Calculated properties

Q: What does the study of adsorption in HSE06+D4 (starting from r2SCAN's structures) give for the (0001) surface of Ti6GaSi (space group P-6m2) (remark: on one of two sides that nearly tie)?
A: The energy change on hydrogen adsorption using the HSE06 hybrid functional with Grimme's D4 dispersion is -1.58 eV, the energy change on sulfur adsorption using the HSE06 hybrid functional with Grimme's D4 dispersion is -3.76 eV and the HSE06+D4 adsorption energy difference (H minus S) is 2.18 eV.

Q: What does r2SCAN+rVV10 give for a (3 1 1)-oriented surface of Tl2CdBr2Cl2 (space group Ama2) (remark: perhaps lowered by a distortion)?
A: The surface formation energy is 0.28 J/m2.

Q: What does DFT-r2SCAN give for Sc2N (space group R-3m)?
A: The theoretical bandgap is 0.00 eV.

Task: estimate the DFT-r2SCAN result for a neutral vacant Rh site in ScRh2Cd (space group Fm-3m).
Answer: change in net magnetic moment per vacancy 0.00 Bohr magnetons

Task: estimate the DFT-r2SCAN result for Nb5Bi (space group Cmmm).
Answer: compression modulus 165 GPa

Task: estimate the DFT-r2SCAN result for NbPt2Zn (space group I4/mmm).
Answer: enthalpy of formation -0.59 eV per atom

Task: estimate the DFT-HSE06 result for HfO2 (space group P42/nmc).
Answer: theoretical min. direct gap 6.45 eV and theoretical band gap with SOC 6.37 eV
In experiments on HfO2 (phase not stated), the smallest direct gap is 5.9 eV and the band gap is 5.8 eV (approximate value).

Q: What does r2SCAN+rVV10 give for NiCrTe4 (space group P2/m)?
A: The enthalpy of formation is -0.29 eV per atom.

Task: estimate the harmonic phonons (r2SCAN+U, with PBEsol+U's Born charges) result for Nd8BiCr7O24 (space group P-1).
Answer: lowest ω_opt(Γ) (r2SCAN+U, < 0 if imaginary) 71 cm⁻¹, ω_max(Γ) (r2SCAN+U, no LO-TO splitting) 704 cm⁻¹, minimum phonon frequency over cell-doubling q-points calculated with r2SCAN+U (negative values indicate imaginary modes) 52 cm⁻¹, wavenumber of the largest imaginary mode at the r²SCAN+U level (written as negative, 0 if absent) 0 cm⁻¹, phonon ω_max (r2SCAN+U) 719 cm⁻¹ and average vibrational frequency from r2SCAN with a Hubbard U correction 331 cm⁻¹

Task: estimate the DFT-r2SCAN result for Pd5Al6 (space group Immm).
Answer: compression modulus 152 GPa

Q: What does DFT-r2SCAN give for a neutral vacant O site in CsErZnO3 (space group Cmcm) (O-rich conditions)?
A: The energy of formation is 4.81 eV.

Q: What does DFT-r2SCAN give for a (1 0 1)-oriented surface of Co14Pd (space group P4_2/mnm)?
A: The E_vac − E_F is 4.41 eV.